Relaxed structures from a DFT study of the reaction PH2C(CH3)3(g) → PHC(CH3)3* + H* (dissociative adsorption) at the two atoms of one dimer (bare As and bare As) on clean GaAs(001)-β2(2×4)

They can include metastable forms and reference structures, such as a clean host or a free molecule. Learned potentials proposed many of the starting structures, and made any amorphous part.

A slab (As56C4Ga44H35P), relaxed in r2SCAN+rVV10 with the first 56 atoms held:
140
Lattice="15.9741 0 0 0 15.9741 0 0 0 27.5" pbc="T T F"
H 0.833 0 6
H 3.16 0 6
H 7.154 0 6
H 8.82 0 6
H 11.147 0 6
H 15.141 0 6
H 3.16 3.994 6
H 4.827 3.994 6
H 7.154 3.994 6
H 11.147 3.994 6
H 12.814 3.994 6
H 15.141 3.994 6
H 0.833 7.987 6
H 3.16 7.987 6
H 7.154 7.987 6
H 8.82 7.987 6
H 11.147 7.987 6
H 15.141 7.987 6
H 3.16 11.981 6
H 4.827 11.981 6
H 7.154 11.981 6
H 11.147 11.981 6
H 12.814 11.981 6
H 15.141 11.981 6
As 1.997 0 6.994
As 5.99 0 6.994
As 9.984 0 6.994
As 13.977 0 6.994
As 1.997 3.994 6.994
As 5.99 3.994 6.994
As 9.984 3.994 6.994
As 13.977 3.994 6.994
As 1.997 7.987 6.994
As 5.99 7.987 6.994
As 9.984 7.987 6.994
As 13.977 7.987 6.994
As 1.997 11.981 6.994
As 5.99 11.981 6.994
As 9.984 11.981 6.994
As 13.977 11.981 6.994
Ga 1.997 1.997 8.406
Ga 5.99 1.997 8.406
Ga 9.984 1.997 8.406
Ga 13.977 1.997 8.406
Ga 1.997 5.99 8.406
Ga 5.99 5.99 8.406
Ga 9.984 5.99 8.406
Ga 13.977 5.99 8.406
Ga 1.997 9.984 8.406
Ga 5.99 9.984 8.406
Ga 9.984 9.984 8.406
Ga 13.977 9.984 8.406
Ga 1.997 13.977 8.406
Ga 5.99 13.977 8.406
Ga 9.984 13.977 8.406
Ga 13.977 13.977 8.406
As 4.014 2.009 9.809
As 11.973 1.962 9.76
As 0.047 2.076 9.76
As 8.003 2.08 9.804
As 8.002 5.907 9.801
As 4.015 5.981 9.813
As 4.015 9.993 9.81
As 11.973 9.954 9.759
As 0.047 10.065 9.759
As 8.004 10.055 9.805
As 8.004 13.892 9.806
As 4.015 13.965 9.811
As 12.046 5.993 9.908
As 15.957 5.954 9.896
As 15.955 13.94 9.901
As 12.049 13.977 9.906
Ga 8.054 0 11.065
Ga 8.057 7.976 11.078
Ga 4.08 0.001 11.156
Ga 12.33 0.074 11.231
Ga 15.789 0.107 11.166
Ga 4.085 7.988 11.164
Ga 12.298 8.071 11.239
Ga 15.795 8.092 11.158
Ga 12.162 3.884 11.277
Ga 15.934 3.925 11.346
Ga 4.108 3.994 11.291
Ga 8.046 3.998 11.347
Ga 12.198 11.875 11.275
Ga 4.106 11.978 11.288
Ga 8.052 11.972 11.345
Ga 15.922 11.908 11.353
As 10.126 7.976 12.418
As 10.147 15.967 12.415
As 1.953 0.013 12.453
As 6.09 -0.001 12.466
As 1.953 8.001 12.454
As 6.093 7.981 12.475
As 14.076 0.744 12.821
As 14.035 3.278 12.79
As 2.094 3.993 12.767
As 6.066 3.998 12.847
As 10.06 3.989 12.751
As 14.078 8.721 12.803
As 14.035 11.255 12.816
As 2.095 11.977 12.764
As 6.069 11.974 12.847
As 10.083 11.964 12.775
Ga 9.477 1.849 13.788
Ga 2.688 1.853 13.82
Ga 2.679 6.145 13.805
Ga 2.69 9.84 13.824
Ga 9.458 9.823 13.812
Ga 2.676 14.127 13.801
Ga 9.471 14.113 13.796
Ga 9.772 6.144 13.989
Ga 6.087 1.799 14.097
Ga 6.106 6.192 14.119
Ga 6.091 9.773 14.112
Ga 6.084 14.176 14.098
H 12.976 5.766 14.179
P 11.961 6.154 15.081
H 12.195 3.25 15.458
H 12.435 7.43 15.452
As 4.143 1.249 15.607
As 8.042 1.256 15.6
As 4.129 6.726 15.598
As 8.037 6.698 15.604
As 4.139 9.235 15.614
As 8.04 9.211 15.63
As 4.132 14.716 15.596
As 8.036 14.719 15.604
H 14.303 4.582 16.032
H 10.633 3.734 16.162
C 11.714 3.715 16.323
C 12.266 5.119 16.586
C 13.77 5.062 16.856
H 14.189 6.059 17.012
H 11.909 3.087 17.196
H 10.449 5.856 17.553
C 11.52 5.777 17.749
H 13.948 4.477 17.762
H 11.907 6.776 17.963
H 11.654 5.166 18.645

A slab (As56C4Ga44H35P), relaxed in r2SCAN+rVV10 with the first 56 atoms held:
140
Lattice="15.9741 0 0 0 15.9741 0 0 0 27.5" pbc="T T F"
H 0.833 0 6
H 3.16 0 6
H 7.154 0 6
H 8.82 0 6
H 11.147 0 6
H 15.141 0 6
H 3.16 3.994 6
H 4.827 3.994 6
H 7.154 3.994 6
H 11.147 3.994 6
H 12.814 3.994 6
H 15.141 3.994 6
H 0.833 7.987 6
H 3.16 7.987 6
H 7.154 7.987 6
H 8.82 7.987 6
H 11.147 7.987 6
H 15.141 7.987 6
H 3.16 11.981 6
H 4.827 11.981 6
H 7.154 11.981 6
H 11.147 11.981 6
H 12.814 11.981 6
H 15.141 11.981 6
As 1.997 0 6.994
As 5.99 0 6.994
As 9.984 0 6.994
As 13.977 0 6.994
As 1.997 3.994 6.994
As 5.99 3.994 6.994
As 9.984 3.994 6.994
As 13.977 3.994 6.994
As 1.997 7.987 6.994
As 5.99 7.987 6.994
As 9.984 7.987 6.994
As 13.977 7.987 6.994
As 1.997 11.981 6.994
As 5.99 11.981 6.994
As 9.984 11.981 6.994
As 13.977 11.981 6.994
Ga 1.997 1.997 8.406
Ga 5.99 1.997 8.406
Ga 9.984 1.997 8.406
Ga 13.977 1.997 8.406
Ga 1.997 5.99 8.406
Ga 5.99 5.99 8.406
Ga 9.984 5.99 8.406
Ga 13.977 5.99 8.406
Ga 1.997 9.984 8.406
Ga 5.99 9.984 8.406
Ga 9.984 9.984 8.406
Ga 13.977 9.984 8.406
Ga 1.997 13.977 8.406
Ga 5.99 13.977 8.406
Ga 9.984 13.977 8.406
Ga 13.977 13.977 8.406
As 4.014 2.003 9.808
As 11.972 1.968 9.762
As 0.046 2.077 9.759
As 8.004 2.078 9.805
As 8.006 5.926 9.815
As 4.014 5.974 9.808
As 4.014 9.992 9.807
As 11.97 9.951 9.768
As 0.049 10.064 9.752
As 8.004 10.062 9.807
As 8.005 13.884 9.813
As 4.014 13.963 9.809
As 15.955 5.947 9.895
As 12.047 5.994 9.907
As 15.958 13.949 9.892
As 12.046 13.981 9.904
Ga 8.069 8.003 11.103
Ga 15.802 8.09 11.146
Ga 8.053 15.969 11.067
Ga 12.327 0.078 11.23
Ga 15.786 0.109 11.166
Ga 4.083 7.982 11.151
Ga 12.296 8.058 11.249
Ga 4.078 15.97 11.156
Ga 12.194 3.893 11.274
Ga 4.101 3.987 11.285
Ga 8.047 3.998 11.345
Ga 12.163 11.885 11.282
Ga 15.952 11.919 11.326
Ga 4.112 11.977 11.286
Ga 15.918 3.919 11.352
Ga 8.057 11.963 11.364
As 10.145 0.008 12.418
As 1.951 7.993 12.44
As 1.951 0.009 12.45
As 6.079 7.98 12.471
As 10.138 8.013 12.463
As 6.087 15.965 12.467
As 14.073 0.737 12.818
As 14.031 3.276 12.815
As 2.089 3.983 12.759
As 6.058 3.984 12.845
As 10.077 3.982 12.78
As 14.091 8.742 12.783
As 14.059 11.28 12.763
As 10.073 11.943 12.79
As 2.096 11.975 12.757
As 6.061 11.961 12.85
Ga 2.682 1.847 13.821
Ga 9.455 1.844 13.815
Ga 2.656 6.133 13.797
Ga 9.438 6.131 13.794
Ga 2.661 9.833 13.819
Ga 2.672 14.124 13.8
Ga 9.491 14.109 13.779
Ga 6.078 1.784 14.104
Ga 6.051 6.183 14.103
Ga 6.053 9.762 14.118
Ga 9.726 9.806 14.062
Ga 6.08 14.161 14.093
H 12.836 10.449 14.928
H 12.869 7.348 15.131
As 4.133 1.242 15.611
As 8.023 1.225 15.617
As 4.093 6.722 15.6
As 7.993 6.723 15.609
As 4.089 9.231 15.614
As 7.95 9.232 15.62
P 11.653 9.994 15.555
As 4.129 14.708 15.594
As 8.041 14.691 15.588
H 11.223 7.024 15.723
C 12.232 7.324 16.017
H 14.326 9.048 16.424
H 11.404 11.091 16.408
H 12.619 6.56 16.697
C 12.204 8.671 16.744
C 13.604 9.035 17.243
H 10.194 8.401 17.558
H 13.617 10.01 17.735
C 11.206 8.623 17.902
H 13.928 8.286 17.972
H 11.183 9.564 18.455
H 11.507 7.832 18.593
